cobalt at the Σ5 (001) twist grain boundary in face-centered cubic rhodium, substituting on the most open Rh site, one solute atom per 0.72 nm² | r2SCAN (remark: this method missed its lab check) | E_seg vs. substitutional solute in bulk Rh (E_seg < 0: segregation favored): 0.07 eV